monoclinic K2Na3Au5H15 (C2/m); an independent-particle absorption spectrum (r2SCAN, shifted to HSE06's gap); high-frequency dielectric constant ε∞ in the independent-particle approximation: 9.93; IPA birefringence Δn(0) in the static limit: 1.014; independent-particle refractive index in the long-wavelength limit: 3.15; difference in optical absorption threshold between polarizations: 0.86 eV; computed optical absorption edge minus bandgap: 0.07 eV
Ruddlesden–Popper Ba3Zr2O7; r2SCAN with independent particles and HSE06's gap; high-frequency dielectric constant ε∞ in the independent-particle approximation: 3.99; V-number: 36.5; difference in optical absorption threshold between polarizations: 0.20 eV; absorption coefficient at 589 nm: 0.00 per μm
GaBr2 (Pnna); r2SCAN+rVV10 with independent particles and HSE06's gap; high-frequency dielectric constant ε∞ in the independent-particle approximation: 4.12; V-number: 19.0; difference in optical absorption threshold between polarizations: 0.26 eV; absorption coefficient at 589 nm: 0.00 per μm
Sr2La3N3H4 (I4/mmm); r2SCAN with independent particles and G0W0's gap; high-frequency dielectric constant ε∞ in the independent-particle approximation: 6.76
cubic GeTe (Fm-3m); r2SCAN with independent particles and optB86b-vdW's gap; high-frequency dielectric constant ε∞ in the independent-particle approximation: 77.08; difference in optical absorption threshold between polarizations: 0.00 eV [experimental value: GeTe (R3m): electronic permittivity 36 (295 K)]
RbSnF3 (Pmmn); an independent-particle absorption spectrum (r2SCAN+rVV10, shifted to HSE06's gap); high-frequency dielectric constant ε∞ in the independent-particle approximation: 2.69; difference in optical absorption threshold between polarizations: 0.87 eV; computed optical absorption edge minus bandgap: 0.18 eV
tetragonal SrCaBeN2 (P4/mmm); an independent-particle absorption spectrum (r2SCAN, shifted to HSE06's gap); high-frequency dielectric constant ε∞ in the independent-particle approximation: 4.94; difference in optical absorption threshold between polarizations: 0.25 eV; computed optical absorption edge minus bandgap: 0.94 eV
orthorhombic K16O7(O2) (Immm); r2SCAN with independent particles and HSE06's gap; high-frequency dielectric constant ε∞ in the independent-particle approximation: 2.82; V-number: 16.2; difference in optical absorption threshold between polarizations: 0.01 eV; photovoltaic efficiency limit for an absorber thickness of 500 nm: 1.1 %; absorption coefficient at 589 nm: 0.00 per μm
monoclinic KHgScS3 (P2_1/m), gap: HSE06, wavelength: 589, thickness: 500; r2SCAN+rVV10 with independent particles and HSE06's gap; high-frequency dielectric constant ε∞ in the independent-particle approximation: 5.42
rhombohedral ordered GaSe0.25S0.75 (R3m); r2SCAN+rVV10 with independent particles and HSE06's gap; high-frequency dielectric constant ε∞ in the independent-particle approximation: 6.39; difference in optical absorption threshold between polarizations: 1.20 eV; photovoltaic efficiency limit for an absorber thickness of 500 nm: 11.4 %; absorption coefficient at 589 nm: 0.00 per μm
Ba3TiS5 (Pnma); r2SCAN+rVV10 with independent particles and HSE06's gap; high-frequency dielectric constant ε∞ in the independent-particle approximation: 5.35
monoclinic W2O5Cl2 (C2/m); an independent-particle absorption spectrum (r2SCAN+D4, shifted to HSE06's gap); high-frequency dielectric constant ε∞ in the independent-particle approximation: 5.22; IPA birefringence Δn(0) in the static limit: 0.356; independent-particle refractive index in the long-wavelength limit: 2.29; computed optical absorption edge minus bandgap: 0.07 eV
monoclinic Cd2Cl5(CN) (Cm); r2SCAN+rVV10 with independent particles and HSE06's gap; high-frequency dielectric constant ε∞ in the independent-particle approximation: 3.18; V-number: 18.5; difference in optical absorption threshold between polarizations: 0.65 eV; photovoltaic efficiency limit for an absorber thickness of 500 nm: 0.0 %; absorption coefficient at 589 nm: 0.00 per μm
tetragonal K2VOF5 (I4mm); an independent-particle absorption spectrum (r2SCAN, shifted to HSE06's gap); high-frequency dielectric constant ε∞ in the independent-particle approximation: 2.55; V-number: 34.8; difference in optical absorption threshold between polarizations: 0.44 eV; computed optical absorption edge minus bandgap: 0.54 eV
monoclinic K2SnGeH6 (Pm), gap: G0W0, wavelength: 1550, thickness: 500; r2SCAN+rVV10 with independent particles and G0W0's gap; high-frequency dielectric constant ε∞ in the independent-particle approximation: 3.73
orthorhombic KCuThSe3 (Cmcm), gap: HSE06, wavelength: 589, thickness: 500; r2SCAN with independent particles and HSE06's gap; high-frequency dielectric constant ε∞ in the independent-particle approximation: 5.82
monoclinic TcO3F (P2_1/c); r2SCAN+rVV10 with independent particles and HSE06's gap; high-frequency dielectric constant ε∞ in the independent-particle approximation: 5.03; V-number: 15.4; difference in optical absorption threshold between polarizations: 0.27 eV; absorption coefficient at 589 nm: 0.00 per μm
hexagonal Rb2Se2 (P-62m); an independent-particle absorption spectrum (r2SCAN+rVV10, shifted to HSE06's gap); high-frequency dielectric constant ε∞ in the independent-particle approximation: 3.53; IPA birefringence Δn(0) in the static limit: 0.323; independent-particle refractive index in the long-wavelength limit: 1.88; computed optical absorption edge minus bandgap: 2.04 eV
tetragonal RbInI2 (P4/mmm); r2SCAN+rVV10 with independent particles and r2SCAN+rVV10's gap; high-frequency dielectric constant ε∞ in the independent-particle approximation: 5.23; difference in optical absorption threshold between polarizations: 0.42 eV
trigonal SnAsI (P3m1); r2SCAN+rVV10 with independent particles and r2SCAN+rVV10's gap; high-frequency dielectric constant ε∞ in the independent-particle approximation: 9.23; difference in optical absorption threshold between polarizations: 0.85 eV
orthorhombic Na2CuAs (Cmcm); r2SCAN+rVV10 with independent particles and HSE06's gap; high-frequency dielectric constant ε∞ in the independent-particle approximation: 9.06; difference in optical absorption threshold between polarizations: 0.49 eV; photovoltaic efficiency limit for an absorber thickness of 500 nm: 25.3 %; absorption coefficient at 589 nm: 28.27 per μm
hexagonal LiAlC (P6_3mc); an independent-particle absorption spectrum (r2SCAN, shifted to HSE06's gap); high-frequency dielectric constant ε∞ in the independent-particle approximation: 7.24; IPA birefringence Δn(0) in the static limit: 0.144; independent-particle refractive index in the long-wavelength limit: 2.69; difference in optical absorption threshold between polarizations: 0.11 eV; computed optical absorption edge minus bandgap: 1.46 eV
rhombohedral MgIn2Se4 (R-3m); r2SCAN with independent particles and rev-vdW-DF2's gap; high-frequency dielectric constant ε∞ in the independent-particle approximation: 7.99; difference in optical absorption threshold between polarizations: 0.45 eV
triclinic PtSc6Cl10 (P-1); r2SCAN+rVV10 with independent particles and HSE06's gap; high-frequency dielectric constant ε∞ in the independent-particle approximation: 7.13; difference in optical absorption threshold between polarizations: 0.07 eV; photovoltaic efficiency limit for an absorber thickness of 30 nm: 19.1 %; absorption coefficient at 589 nm: 28.50 per μm
cubic Na3VS4 (I-43m); an independent-particle absorption spectrum (r2SCAN+rVV10, shifted to HSE06's gap); high-frequency dielectric constant ε∞ in the independent-particle approximation: 6.02; IPA birefringence Δn(0) in the static limit: 0.000; independent-particle refractive index in the long-wavelength limit: 2.45; difference in optical absorption threshold between polarizations: 0.00 eV; computed optical absorption edge minus bandgap: 0.00 eV
Rb2ZrTe2Se (Cmc21), gap: HSE06, wavelength: 589, thickness: 500; r2SCAN+rVV10 with independent particles and HSE06's gap; high-frequency dielectric constant ε∞ in the independent-particle approximation: 5.40
LuAl3O6 (R3); an independent-particle absorption spectrum (r2SCAN, shifted to HSE06's gap); high-frequency dielectric constant ε∞ in the independent-particle approximation: 3.31; IPA birefringence Δn(0) in the static limit: 0.032; independent-particle refractive index in the long-wavelength limit: 1.82; birefringence at 589 nm (if below the direct band gap): 0.033; real part of the refractive index at 589 nm (provided the direct gap exceeds the photon energy): 1.84; difference in optical absorption threshold between polarizations: 0.13 eV
claudetite II (As2O3); r2SCAN with independent particles and HSE06's gap; high-frequency dielectric constant ε∞ in the independent-particle approximation: 3.60; V-number: 29.8; difference in optical absorption threshold between polarizations: 0.07 eV; absorption coefficient at 589 nm: 0.00 per μm
orthorhombic CdSnSBr2 (Cmcm); r2SCAN+rVV10 with independent particles and HSE06's gap; high-frequency dielectric constant ε∞ in the independent-particle approximation: 5.72; V-number: 12.3; difference in optical absorption threshold between polarizations: 0.23 eV; photovoltaic efficiency limit for an absorber thickness of 500 nm: 2.7 %; absorption coefficient at 589 nm: 0.00 per μm
Br3F (Cm); r2SCAN+rVV10 with independent particles and HSE06's gap; high-frequency dielectric constant ε∞ in the independent-particle approximation: 4.70; V-number: 10.5; difference in optical absorption threshold between polarizations: 0.50 eV; photovoltaic efficiency limit for an absorber thickness of 500 nm: 3.3 %; absorption coefficient at 589 nm: 0.00 per μm
orthorhombic SbO2 (Pnna); r2SCAN+rVV10 with independent particles and HSE06's gap; high-frequency dielectric constant ε∞ in the independent-particle approximation: 4.58; V-number: 21.7; difference in optical absorption threshold between polarizations: 0.38 eV; absorption coefficient at 589 nm: 0.00 per μm
pyrargyrite (Ag3SbS3) (R3c); an independent-particle absorption spectrum (r2SCAN, shifted to HSE06's gap); high-frequency dielectric constant ε∞ in the independent-particle approximation: 7.61; IPA birefringence Δn(0) in the static limit: 0.136; independent-particle refractive index in the long-wavelength limit: 2.76; difference in optical absorption threshold between polarizations: 0.32 eV; computed optical absorption edge minus bandgap: 0.85 eV [experimental value: size of the birefringence 0.2 (pyrargyrite, at 589 nm, uniaxial negative), refractive index 3.1 (pyrargyrite, at 589 nm)]